First-principles data

r2SCAN + T-matrix and Boltzmann transport run on zinc-blende GaP in F-43m, Zr on Ga's site, charge +1, no free-carrier scattering, 1e20 defects/cm³ (remark: this method missed its lab check on dopants that give free carriers) finished: LTC at 300 K with the defect modelled solely by its mass difference ΔM = 87.5 W/m·K
BEEF-vdW on rescaled rev-vdW-DF2 geometries run on single Ti-for-Al substitution 4.3 Å under the mixed Al–Rh termination of RhAl(110) (remark: the same calculation in rev-vdW-DF2 missed its lab check on pure metals) finished: Ti_Al defect formation energy with chemical potentials from solid Ti and solid Al = 0.42 eV
ωB97X-D3(BJ) run on activated complex of the insertion TiBr4(g) + SiCl2(g) → Ti(SiBrCl2)Br3(g), reaction path with 2S+1 = 1 finished: r(Ti–Br) for the bond being broken = 2.62 Å, Mayer bond index of the breaking Ti···Br bond = 0.62, r_Ti–Si (forming bond) = 2.89 Å, Mayer bond order between the bond-forming Ti and Si atoms = 0.23, r_Si–Br (forming bond) = 2.46 Å, Mayer bond order between the bond-forming Si and Br atoms = 0.69
hybrid DFT (HSE06) run on Ca2MgPt2 in Immm (remark: not checked against measurements) finished: Fermi surface area (both spin channels included) = 20.6 Å⁻², average Fermi velocity = 8.78 ×10⁵ m/s, DOS at EF = 0.344 states/(eV atom)
DFT (LDA) run on w-Al0.67Sc0.33N:(Zn,O) with Zn substituting 2.08% of cations and O substituting 2.08% of anions, fully relaxed Al31Sc16ZnN47O supercell, one special quasi-random structure finished: static dielectric constant in the c-plane, strain-clamped = 9.80, clamped static relative permittivity along the c axis = 14.97
LAK on r2SCAN geometries run on non-crystalline InGaZnO4, O atom (neighbours Ga at 1.88 Å (which has 3 O), Ga at 1.90 Å (4 O), Ga at 1.98 Å (5 O), In at 2.63 Å (6 O); 3.23 Å from the defect) at an O vacancy (charge +1; the missing O was bonded to 1 Ga and 3 Zn; nearest metals Ga at 1.6 Å, Zn at 2.0 Å, Zn at 2.7 Å, Zn at 2.8 Å and Ga at 3.6 Å) (remark: a learned potential made the glass; this form is never the stable one in HSE06) finished: atomic s spin population ρs in the PAW sphere = 0.003 electrons, spin-up minus spin-down p occupancy of the atom's PAW sphere = 0.059 electrons
transition-state theory on HSE06-D3(BJ)//r2SCAN+rVV10 run on amorphous Al2O3 with 7.2 OH per 100 Å² of surface, reaction [C6H5N]H* + AlMe3 → [C6H5N]AlMe2* + CH4 (AlMe3 = trimethylaluminium) at a full inhibitor layer of aniline (bound by aniline + OH* → C6H6N* + H2O; 4.5 per nm²), 10 Pa gas pressure, 1.11 nm² cell (remark: not checked against measurements; one patch of a glass that a learned potential made; the slab has a lower form; with estimated vibrations) finished: log10 of the rate constant from the adsorbed state in s⁻¹ at 250 °C = -7.1
hybrid DFT (HSE06) run on hexagonal lanthanum(III) oxide in P-3m1, N incorporated on the O sublattice, charge 0, spin 1/2, on the O site with 6 La at a mean 2.73 Å, about D3d symmetry, nucleus: N with 6 La at 2.76 to 2.77 Å and 6 O at 3.14 to 3.15 Å, part of the defect and with the most spin finished: ¹⁴N A-tensor eigenvalue of smallest magnitude = -23.2 MHz, nitrogen-14 hyperfine interaction tensor eigenvalue with the middle absolute value = -23.2 MHz, largest-magnitude principal value of the ¹⁴N hyperfine tensor = 83.5 MHz, core-polarization contribution to the ¹⁴N isotropic hyperfine coupling constant = -37.7 MHz
DFT-PBEsol run on N_i at the Σ9(114)[1-10] STGB in bcc Mo, 0.21 nm² of boundary per N atom, tensile test along the boundary normal at T = 0 K, in-plane lattice constants held fixed, 36-site bicrystal, shortest in-plane dimension 4.5 Å, boundary separation 14 Å (remark: not checked against measurements; usually a few % past an instability) finished: peak normal stress σ_max in an ab initio tensile test = 29.7 GPa
hybrid DFT (HSE06) run on alpha-quartz silicon dioxide, interstitial Fe atom, ground-state configuration in each charge state (remark: the supercell may bias an open shell's anisotropy; not checked against measurements) finished: shift of the defect formation energy on -1.5% hydrostatic volume change, q = +2, Fermi level pinned at the valence band maximum = 8 meV, shift of the defect formation energy on +1.5% hydrostatic volume change, q = +2, Fermi level pinned at the valence band maximum = 5 meV, ΔE_form (-2% biaxial strain, (001) plane, q = +2, EF at VBM) = 75 meV, ΔE_form (+2% biaxial strain, (001) plane, q = +2, EF at VBM) = -8 meV, formation energy at -1% strain under [100] uniaxial stress relative to the unstrained crystal, charge state +2, energetically most favourable orientation, Fermi level at the valence band maximum = -12 meV, formation energy at +1% strain under [100] uniaxial stress relative to the unstrained crystal, charge state +2, energetically most favourable orientation, Fermi level at the valence band maximum = -3 meV
rev-vdW-DF2 run on the reaction MoO2(NH)Br2* + H* → MoO2(NH)Br* + HBr* on Mo/N-terminated β-Mo2N(001) (remark: this method missed its lab check; close to its periodic image, so may depend on the cell's size; only an estimate, as no saddle converged) finished: activation energy relative to the separately adsorbed reactants = 1.61 eV
DFT (r2SCAN) run on hydrogen interstitial (H_i) in a-In-Ga-Zn-O with In:Ga:Zn = 10:1:1, 177-atom cell, configuration 3 (remark: a learned potential made the glass; not checked against measurements; the RPA puts such levels lower in energy) finished: Ec − E(+1/-1) between the ground-state sites of the two charge states (q = -1: hydride only) = -1.33 eV